At the DFT (PBE) level, tetragonal YSi2VO8 (No. 119) shows a formation energy of -2.54 eV/atom.